DFT results

Compound & Space group & Case & Method & Remark & Result \\
\hline
5-coordinated surface site of ScF3 (100) & - & reaction Sc* + 3 F* + 2 NH3(g) → Sc vacancy + ScF(NH2)2(g) + 2 HF(g) at a top Sc atom (originally bonded to 5 F), 1.62 nm² cell & r2SCAN+rVV10 & this method missed its lab check on which materials etch; includes a rearrangement of the surface; the vacancy's form may be peculiar to r2SCAN+rVV10 & overall reaction energy per atom removed 8.10 eV \\
clean germanium (001) surface with a 2×1 reconstruction & - & reaction NH3(g) → NH2* + H* (dissociative adsorption; NH2 goes to the Ge atom and H to the Sn atom) at neighbouring atoms of two dimers in one row (bare Ge and bare Sn), 2.56 nm² cell & RPBE//r2SCAN+rVV10 & not checked against measurements & adsorption energy before reaction (negative if bound) -0.63 eV; reaction energy (from the separated reactants to the product) 0.25 eV \\
cubic La2O3 & Ia-3 & Ag on La's site, on the 24d site with 6 O neighbours at a mean 2.45 Å & r2SCAN with HSE06 band edges & a charge may not be stable & zero phonon line (electron capture at charge -1) 3.02 eV; relaxation energy (electron capture at charge -1) 1.26 eV; mean phonon energy (electron capture at charge -1) 48 meV; lower bound on the Huang Rhys factor (electron capture at charge -1) 26.1; classical barrier to nonradiative capture (electron capture at charge -1) 0.62 eV; emission width at 300 K (electron capture at charge -1) 0.68 eV \\
H scission step BH2OC(CF3)(CHC(CF3)(O))* → BHOC(CF3)(CHC(CF3)(O))* + H* on the (100) facet of Ir & - & - & rev-vdW-DF2 & this method missed its lab check & energy of the transition state relative to the gas-phase reactant -1.79 eV \\
amorphous Ga-Zn oxide (Ga:Zn = 5:1) & - & Ga atom (bonded to 5 O at 1.90 to 1.96 Å) (the higher in coupling of 2 such), defect-free, quenched sample 4 & DFT (r2SCAN) & such values missed their lab check; a learned potential made the glass & quadrupole coupling C_Q of ⁷¹Ga 19.3 MHz; field-gradient asymmetry η 0.39 \\
disilicon dinitride oxide & Cmc21 & Cr_{Si} defect, charge 0, spin 1, about C1 symmetry, nucleus: Si with 1 O at 1.62 Å and 3 N at 1.72 Å, 3.06 Å from the atom with the most spin & PBEsol on HSE06 geometries & - & net spin on the atom (in its Voronoi cell) 0.010 electrons \\
hydroxylated (-111)-oriented monoclinic HfO2 surface with 2.3 × 10¹⁴ terminal and 2.3 × 10¹⁴ bridging OH per cm² & - & band of the C-H stretch of CH bonded to two C and Hf (10 modes per cell) at the reacting site after the step O-H* + HfCp2Cl2 → O-Hf(C5H5)2Cl* + HCl, 1.3 nm² cell & r2SCAN+rVV10 & such values missed their lab check in r2SCAN+rVV10; the product may have lower forms & harmonic wavenumber (intensity-weighted mean) 3203 cm-1; anharmonic wavenumber (Morse estimate) 3077 cm-1; harmonic wavenumber with D in place of H 2371 cm-1 \\
α-alumina & - & Zr_{Al}-N_{O} associate, charge -1, C1 symmetry & RPBE at r2SCAN's lattice & - & mean distance from N to 2 Al neighbours (for the defect's N) 1.832 Å \\
fragmentation of surface-bound SiH3N(C(CH3)(NCH(CH3)2))(CH(CH3)2) into the adsorbates N,N'-diisopropylacetamidinate and SiH3 on the cobalt/silicon-terminated (110) face of CoSi2 & - & iPr-amd: N,N'-diisopropylacetamidinate & harmonic transition-state theory on r2SCAN+rVV10//rev-vdW-DF2 & the same calculation in rev-vdW-DF2 missed its lab check on barriers; a lower, chelated state may have been missed; the path may rise further; it probably has a faster way to split; only an estimate, as no saddle converged & log10 of the forward rate constant in s⁻¹ (200 °C) 12.5; log10 of the forward rate constant in s⁻¹ (300 °C) 12.4; log10 of the forward rate constant in s⁻¹ (400 °C) 12.4 \\
non-crystalline InGaZnO4 formed by cooling at 3 kelvin per picosecond & - & Zn atom (bonded to 4 O; 3.45 Å from the defect) at an O vacancy with one H 2.1 Å away (charge -1; as H on metal; the missing O was bonded to 2 In, 1 Ga and 1 Zn; the metals nearest to the vacant site are In at 1.3 Å, In at 2.1 Å, Ga at 2.3 Å, Zn at 2.7 Å and Ga at 3.4 Å) & DFT (r2SCAN) & not checked against measurements; a learned potential made the glass; metals trap two of the electrons, and in HSE06 such forms are almost never as stable as charge +1; without the cell's charged background, about 0.2 eV higher per unit of positive charge; with the core hole its sign may differ & initial-state Zn 1s binding-energy shift (relative to its element's mean in the defect-free film) 0.14 eV; initial-state Zn 1s binding-energy shift (relative to the same atom without the defect) -0.01 eV \\
single-silanol α-cristobalite SiO2(101) (4.9 nm⁻²) dosed with 4.9 nm⁻² HCl & - & one impact of a neutral 50 eV Ar atom, incident along the normal, aimed at a point 0.1 Å from the highest Si atom, on a line that passes 1.42 Å from Cl 2.3 Å above the top and 0.07 Å from H 0.8 Å above the top, slab at 0 K & r2SCAN molecular dynamics & not checked against measurements; one trajectory, not a mean & kinetic energy of the HCl (loose before the impact) ejected from the front (the lower of its 2 distinct values) 2.10 eV; kinetic energy of the HCl (loose before the impact) ejected from the front (the higher of its 2 distinct values) 2.81 eV; exit angle of the HCl (loose before the impact) ejected from the front (from the normal, the lower of its 2 distinct values) 21 degrees; exit angle of the HCl (loose before the impact) ejected from the front (from the normal, the higher of its 2 distinct values) 40 degrees; rotational and vibrational kinetic energy of the HCl (loose before the impact) ejected from the front (as it comes clear, the lower of its 2 distinct values) 0.00 eV; rotational and vibrational kinetic energy of the HCl (loose before the impact) ejected from the front (as it comes clear, the higher of its 2 distinct values) 0.78 eV \\
(2×1)-reconstructed Si(100) surface with each dimer atom capped by one H & - & N atom (in a molecule with no bond to the surface; bonded to 2 C and Ta; N-C 1.45 Å, N-Ta 1.98 Å) of intact adsorbed Ta(NMe2)5, coverage 0.85 per nm² & r2SCAN ΔSCF on r2SCAN+rVV10 geometries & its lab check passed, but had no case like this & core-level N 1s binding energy (from the vacuum level of the adsorbate-free surface, calibrated to one measured line) 402.67 eV \\
dissociation of adsorbed CH2CHNH2 into adsorbed CHCHNH2 and H on Ni/Si-terminated NiSi(010) (b < a < c setting) & - & - & harmonic transition-state theory on optB88-vdW//rev-vdW-DF2 & the same calculation in rev-vdW-DF2 missed its lab check on barriers & log10 of the forward rate constant in s⁻¹ (200 °C) -2.1; log10 of the forward rate constant in s⁻¹ (300 °C) 0.6; log10 of the forward rate constant in s⁻¹ (400 °C) 2.5; log10 of the backward rate constant in s⁻¹ (300 °C, per site at unit coverages) 4.6; log10 of the reaction probability per collision from the gas (300 °C) 0.0 \\
MoS2 (monolayer) & - & one impact of a neutral 50 eV Ar atom, incident at 55° from the normal, on a line that passes 1.18 Å from S at the top and 1.53 Å from S at the top, slab at 0 K, at the moment of the greatest force on the projectile & DFT (r2SCAN) & not checked against measurements; one trajectory, not a mean & potential energy (relative to the slab at rest and the projectile far away) 11.15 eV \\
a-Ga2O3 & - & O atom (bonded to 3 Ga at 1.86 to 1.90 Å) (the 3rd highest in coupling of 4 such), defect-free, quenched sample 7 & DFT (r2SCAN) & such values missed their lab check; a learned potential made the glass & quadrupole coupling C_Q of ¹⁷O 5.93 MHz; field-gradient asymmetry η 0.34 \\
monoclinic-phase (001) HfO2 on top of a-SiO2 & - & O atom (bonded to 4 Hf at 2.18 to 2.23 Å; 3.1 Å from the defect's centre; 2.6 Å into the monoclinic HfO2 from the interface) at an O vacancy (charge 0; 0.8 Å into the monoclinic HfO2 from the interface) in a stack & PBEsol ΔSCF on HSE06 geometries & atoms' shifts narrowly missed their lab check; one small model of the interface & core-level O 1s binding-energy shift (relative to the mean line inside the monoclinic HfO2 without the defect) 0.03 eV; initial-state part of the O 1s shift (relative to the mean line inside the monoclinic HfO2 without the defect) 0.02 eV; final-state (screening) part of the O 1s shift (relative to the mean line inside the monoclinic HfO2 without the defect) 0.01 eV \\
Mg/Mo(211) (single adatom) & - & - & DFT (PBEsol) & the same calculation in r2SCAN+rVV10 missed its lab check on barriers & hopping diffusion barrier in the easiest direction 0.219 eV; hopping diffusion barrier in the second easiest direction 1.154 eV \\
Al(CH3O)(CH3)2* on Al-terminated D0₂₃ (tI16) ZrAl3(110) & - & - & detailed balance with unit sticking on RPBE//rev-vdW-DF2 & the same calculation in rev-vdW-DF2 missed its lab check on binding energies; some starts fell apart, so it may be short-lived & log10 of the desorption rate constant in s⁻¹ (200 °C) 9.3; log10 of the desorption rate constant in s⁻¹ (300 °C) 10.9; log10 of the desorption rate constant in s⁻¹ (400 °C) 12.0 \\
bare Ag(111) & - & ordered monolayer of the phosphonic acid C6H2F5O3P (R-PO(OH)2 → RPO3H* + ½ H2, R = pentafluorophenyl), 3.97 molecules per nm², 2 per cell & BEEF-vdW on rev-vdW-DF2 geometries & not checked against measurements & reaction energy per molecule (from the uncoated surface and the gas, negative if favourable) -1.13 eV; work function of the uncoated surface 4.67 eV \\
antiferrodistortive strontium titanate & - & Mn_{Ti} defect, charge -1, spin 2, about C1 symmetry, nucleus: O with 1 Ti at 1.93 Å, 1 Mn at 1.94 Å and 4 Sr at 2.71 to 2.79 Å, 1.94 Å from the atom with the most spin & DD-PBE0 on HSE06 geometries & some of the distortion may be the host's own & isotropic ¹⁷O hyperfine coupling a -0.03 MHz; axial ¹⁷O hyperfine coupling b (A∥ = a + 2b) 1.34 MHz; quadrupole coupling eQVzz/h of ¹⁷O -3.00 MHz; net spin on the atom (in its Voronoi cell) 0.021 electrons \\
amorphous Ga-Zn oxide (Ga:Zn = 1:1) & - & Zn atom (bonded to 5 O; to 4 O without the defect; 2.50 Å from the defect) at interstitial H (charge +1; as a hydroxyl; nearest metals Zn at 2.5 Å, Ga at 2.5 Å, Zn at 2.5 Å, Zn at 2.6 Å and Ga at 2.8 Å) & LAK on r2SCAN geometries & such values missed their lab check; a learned potential made the glass; includes a lasting rearrangement of the glass & quadrupole coupling C_Q of ⁶⁷Zn -15.3 MHz \\
product complex of the gas-phase protonolysis V(N(CH3)2)4 + CH3OH → V(N(CH3)2)3(CH3O) + HN(CH3)2 & - & doublet & ωB97X-D3(BJ) & - & V-N distance (bond that the reaction breaks) 2.53 Å; V-N Mayer bond order (bond that the reaction breaks) 0.21; H-O distance (bond that the reaction breaks) 2.23 Å; H-O Mayer bond order (bond that the reaction breaks) 0.00; V-O distance (bond that the reaction forms) 1.83 Å; V-O Mayer bond order (bond that the reaction forms) 0.88 \\
free-standing HfO2 slab (parent phase: monoclinic P21/c, orientation: (-111), cation layers: 6) & - & with 2 H2O taken up on each face, doped with 2 La for Hf and 1 O vacancy per 44 Å² cell, dopants in the second cation layer & PBEsol on r2SCAN+rVV10 geometries & not checked against measurements & solution energy (taking up hexagonal La2O3 and giving off monoclinic HfO2) 0.751 eV per La \\
the aqueous cleavage of the Si-Br bond of Si(SiH3)3-Br (a cluster model of silicon after a halogen's etch) by HF2⁻ & - & 4 further explicit waters, etchant at 1 mol/L, associative path & ωB97M-V/SMD//B3LYP-D4 & this method missed its lab check; no saddle was found, so a constrained structure stands in for it & electronic energy of the first transition state relative to the separated reactants (Si-F forms) -40.3 kJ/mol; electronic energy of the second transition state relative to the separated reactants (Si-Br breaks) -69.8 kJ/mol \\